We ran DFT (LDA) on Sr-doped polar orthorhombic HfO2 (Pca2₁) with Sr on 3.12% of cation sites and charge-compensating vacancies on 1.56% of O sites (one Hf31SrO63 quasi-random supercell as a single-domain (111) film, equibiaxial strain of +1%, Voigt axes set with 1 on the long axis and 3 on the polarization vector counted from the fluorite structure) (remark: not checked against measurements) and found that its piezoelectric constant d33,f of a clamped film (along its normal) is -1.31 pm/V.

When Ca-doped polar orthorhombic Hf0.5Zr0.5O2 (Pca2₁) with Ca on 6.25% of cation sites and charge-compensating vacancies on 3.12% of O sites (one Hf15Zr15Ca2O62 quasi-random supercell as a single-domain (001) film, equibiaxial strain of 0%, Voigt axes set with 1 on the long axis and 3 on the polarization vector counted from the fluorite structure) is calculated with DFT (r2SCAN) (remark: not checked against measurements), the piezoelectric constant d33,f of a clamped film (along its normal) is -2.73 pm/V.

When wurtzite Al0.67Sc0.33N with La on 8.33% of the cation sites ((0001) film at +3% biaxial strain, one quasi-random Al28Sc16La4N48 cell, single domain) is calculated with r2SCAN+rVV10 (remark: this method missed its lab check), the piezoelectric constant d33,f of a clamped film (along its normal) is 20.18 pm/V.

We ran r2SCAN+rVV10 on polar orthorhombic (Pca21) Hf0.5Zr0.5O2 ((001) film at +1% biaxial strain, one quasi-random Hf16Zr16O64 cell, single domain, axis 1 the long one and 3 along the polarization as counted from fluorite) (remark: not checked against measurements) and found that its piezoelectric constant d33,f of a clamped film (along its normal) is -4.89 pm/V.

We ran DFT (r2SCAN) on In-doped polar orthorhombic ZrO2 (Pca2₁) with In on 6.25% of cation sites and charge-compensating vacancies on 1.56% of O sites (one Zr30In2O63 quasi-random supercell as a single-domain (001) film, equibiaxial strain of +2%, Voigt axes set with 1 on the long axis and 3 on the polarization vector counted from the fluorite structure) (remark: not checked against measurements) and found that its piezoelectric constant d33,f of a clamped film (along its normal) is -5.42 pm/V.

We ran r2SCAN+rVV10 on La-doped polar orthorhombic Hf0.5Zr0.5O2 (Pca2₁) with La on 6.25% of cation sites and charge-compensating vacancies on 1.56% of O sites (one Hf15Zr15La2O63 quasi-random supercell as a single-domain (001) film, equibiaxial strain of +3%, Voigt axes set with 1 on the long axis and 3 on the polarization vector counted from the fluorite structure) (remark: not checked against measurements) and found that its piezoelectric constant d33,f of a clamped film (along its normal) is -9.27 pm/V.

We ran r2SCAN+rVV10 on cation–anion codoped Pca2₁ Hf0.5Zr0.5O2 (V on 12.5% of cation sites, N on 6.25% of anion sites) (at zero stress, single quasirandom Hf14Zr14V4O60N4 supercell without domain walls, tensor axes: 1 long axis, 3 along P (P = 0 in fluorite)) (remark: not checked against measurements) and found that its piezoelectric constant d33,f of a clamped film (along c) is -5.71 pm/V.

We ran DFT (r2SCAN) on In-doped polar orthorhombic HfO2 (Pca2₁) with In on 6.25% of cation sites and charge-compensating vacancies on 1.56% of O sites (one Hf30In2O63 quasi-random supercell as a single-domain (111) film, equibiaxial strain of +2%, Voigt axes set with 1 on the long axis and 3 on the polarization vector counted from the fluorite structure) (remark: not checked against measurements) and found that its piezoelectric constant d33,f of a clamped film (along its normal) is -0.96 pm/V.

We ran DFT (LDA) on wurtzite Al0.75Sc0.25N with La on 16.7% of the cation sites ((0001) film at -1% biaxial strain, one quasi-random Al28Sc12La8N48 cell, single domain) (remark: the same calculation in r2SCAN+rVV10 missed its lab check) and found that its piezoelectric constant d33,f of a clamped film (along its normal) is 8.90 pm/V.

We ran r2SCAN+rVV10 on Ca-Si co-doped wurtzite AlN with 8.33% Ca and 8.33% Si on the cation sites (single-domain (0001) epitaxial film, +3% biaxial strain, alloy modeled by one Al40Ca4Si4N48 SQS) (remark: this method missed its lab check) and found that its piezoelectric constant d33,f of a clamped film (along its normal) is 8.08 pm/V.

When wurtzite-type ZnO with cadmium substituted on 25% of the cation sites (single-domain (0001) epitaxial film, +1% biaxial strain, alloy modeled by one Zn36Cd12O48 SQS) is calculated with r2SCAN+rVV10 (remark: this method missed its lab check), the piezoelectric constant d33,f of a clamped film (along its normal) is 9.76 pm/V.

When Al-doped polar orthorhombic HfO2 (Pca2₁) with Al on 6.25% of cation sites and charge-compensating vacancies on 1.56% of O sites (one Hf30Al2O63 quasi-random supercell as a single-domain (111) film, equibiaxial strain of -2%, Voigt axes set with 1 on the long axis and 3 on the polarization vector counted from the fluorite structure) is calculated with DFT (r2SCAN) (remark: not checked against measurements; the polar phase is strongly distorted), the piezoelectric constant d33,f of a clamped film (along its normal) is -5.14 pm/V.

When Ca-Hf co-doped wurtzite AlN with 8.33% Ca and 8.33% Hf on the cation sites (single-domain (0001) epitaxial film, -1% biaxial strain, alloy modeled by one Al40Ca4Hf4N48 SQS) is calculated with r2SCAN+rVV10 (remark: this method missed its lab check), the piezoelectric constant d33,f of a clamped film (along its normal) is 4.75 pm/V.

When polar orthorhombic (Pca21) Hf0.5Zr0.5O2 with Er on 6.25% of the cation sites and compensating vacancies on 1.56% of the O sites ((001) film at +2% biaxial strain, one quasi-random Hf15Zr15Er2O63 cell, single domain, axis 1 the long one and 3 along the polarization as counted from fluorite) is calculated with DFT (LDA) (remark: not checked against measurements), the piezoelectric constant d33,f of a clamped film (along its normal) is -5.83 pm/V.

When polar orthorhombic (Pca21) ZrO2 with La on 6.25% of the cation sites and Ta on 6.25% of the cation sites (one Zr28La2Ta2O64 quasi-random supercell as a single-domain (001) film, equibiaxial strain of +2%, Voigt axes set with 1 on the long axis and 3 on the polarization vector counted from the fluorite structure) is calculated with DFT (LDA) (remark: not checked against measurements), the piezoelectric constant d33,f of a clamped film (along its normal) is -7.95 pm/V.

We ran r2SCAN+rVV10 on wurtzite-type ZnO with magnesium substituted on 33.3% of the cation sites (single-domain (0001) epitaxial film, 0% biaxial strain, alloy modeled by one Zn32Mg16O48 SQS) (remark: this method missed its lab check) and found that its piezoelectric constant d33,f of a clamped film (along its normal) is 7.34 pm/V.

When Gd-doped polar orthorhombic Hf0.5Zr0.5O2 (Pca2₁) with Gd on 6.25% of cation sites and charge-compensating vacancies on 1.56% of O sites (one Hf15Zr15Gd2O63 quasi-random supercell as a single-domain (001) film, equibiaxial strain of 0%, Voigt axes set with 1 on the long axis and 3 on the polarization vector counted from the fluorite structure) is calculated with DFT (r2SCAN) (remark: not checked against measurements), the piezoelectric constant d33,f of a clamped film (along its normal) is -3.58 pm/V.

We ran r2SCAN+rVV10 on wurtzite-type AlN with lutetium substituted on 8.33% of the cation sites (single-domain (0001) epitaxial film, -2% biaxial strain, alloy modeled by one Al44Lu4N48 SQS) (remark: this method missed its lab check) and found that its piezoelectric constant d33,f of a clamped film (along its normal) is 3.36 pm/V.

When polar orthorhombic HfO2 (S.G. 29, Pca21), 1.56% O site vacancies, uncompensated (epitaxial (001) film, +2% in-plane biaxial strain, Hf32O63 supercell, single domain, 1 = long axis, 3 = direction of P with fluorite as reference) is calculated with DFT (r2SCAN) (remark: not checked against measurements), the piezoelectric constant d33,f of a clamped film (along its normal) is -5.86 pm/V.

We ran DFT (LDA) on Be-doped polar orthorhombic ZrO2 (Pca2₁) with Be on 3.12% of cation sites and charge-compensating vacancies on 1.56% of O sites (one Zr31BeO63 quasi-random supercell as a single-domain (001) film, equibiaxial strain of -2%, Voigt axes set with 1 on the long axis and 3 on the polarization vector counted from the fluorite structure) (remark: not checked against measurements; functionals disagree widely) and found that its piezoelectric constant d33,f of a clamped film (along its normal) is -3.53 pm/V.

We ran DFT-PBEsol on wurtzite-type ZnO with magnesium substituted on 50% of the cation sites (single-domain (0001) epitaxial film, 0% biaxial strain, alloy modeled by one Zn24Mg24O48 SQS) (remark: the same calculation in r2SCAN+rVV10 missed its lab check) and found that its piezoelectric constant d33,f of a clamped film (along its normal) is 8.50 pm/V.

When wurtzite-type GaN with boron substituted on 4.17% of the cation sites (single-domain (0001) epitaxial film, 0% biaxial strain, alloy modeled by one Ga46B2N48 SQS) is calculated with r2SCAN+rVV10 (remark: this method missed its lab check), the piezoelectric constant d33,f of a clamped film (along its normal) is 1.78 pm/V.

We ran DFT (r2SCAN) on wurtzite-type GaN with lanthanum substituted on 16.7% of the cation sites (single-domain (0001) epitaxial film, -1% biaxial strain, alloy modeled by one Ga40La8N48 SQS) (remark: the same calculation in r2SCAN+rVV10 missed its lab check) and found that its piezoelectric constant d33,f of a clamped film (along its normal) is 2.40 pm/V.

When HfO2 (Pca2₁) doped with Si at 6.25% of the cation sublattice (at zero stress, single quasirandom Hf30Si2O64 supercell without domain walls, tensor axes: 1 long axis, 3 along P (P = 0 in fluorite)) is calculated with DFT (r2SCAN) (remark: not checked against measurements), the piezoelectric constant d33,f of a clamped film (along c) is -5.57 pm/V.

When wurtzite AlN with Lu on 33.3% of the cation sites ((0001) film at -1% biaxial strain, one quasi-random Al32Lu16N48 cell, single domain) is calculated with r2SCAN+rVV10 (remark: this method missed its lab check), the piezoelectric constant d33,f of a clamped film (along its normal) is 7.56 pm/V.

We ran DFT (LDA) on Hf0.5Zr0.5O2 (Pca2₁) doped with Sn at 6.25% of the cation sublattice (one Hf15Zr15Sn2O64 quasi-random supercell as a single-domain (001) film, equibiaxial strain of 0%, Voigt axes set with 1 on the long axis and 3 on the polarization vector counted from the fluorite structure) (remark: not checked against measurements) and found that its piezoelectric constant d33,f of a clamped film (along its normal) is -4.63 pm/V.

We ran DFT (LDA) on HfO2 (Pca2₁) doped with Ti at 12.5% of the cation sublattice (one Hf28Ti4O64 quasi-random supercell as a single-domain (111) film, equibiaxial strain of +2%, Voigt axes set with 1 on the long axis and 3 on the polarization vector counted from the fluorite structure) (remark: not checked against measurements) and found that its piezoelectric constant d33,f of a clamped film (along its normal) is -1.80 pm/V.

When wurtzite-type AlN with scandium substituted on 8.33% of the cation sites (single-domain (0001) epitaxial film, -2% biaxial strain, alloy modeled by one Al44Sc4N48 SQS) is calculated with DFT (LDA) (remark: not checked against measurements), the piezoelectric constant d33,f of a clamped film (along its normal) is 3.82 pm/V.

We ran DFT-PBEsol on polar orthorhombic (Pca21) Hf0.5Zr0.5O2 with Mg on 3.12% of the cation sites and compensating vacancies on 1.56% of the O sites ((001) film at +3% biaxial strain, one quasi-random Zr16Hf15MgO63 cell, single domain, axis 1 the long one and 3 along the polarization as counted from fluorite) (remark: not checked against measurements) and found that its piezoelectric constant d33,f of a clamped film (along its normal) is -7.47 pm/V.

We ran DFT (LDA) on Al-doped polar orthorhombic ZrO2 (Pca2₁) with Al on 6.25% of cation sites and charge-compensating vacancies on 1.56% of O sites (one Zr30Al2O63 quasi-random supercell as a single-domain (001) film, equibiaxial strain of +2%, Voigt axes set with 1 on the long axis and 3 on the polarization vector counted from the fluorite structure) (remark: not checked against measurements) and found that its piezoelectric constant d33,f of a clamped film (along its normal) is -5.16 pm/V.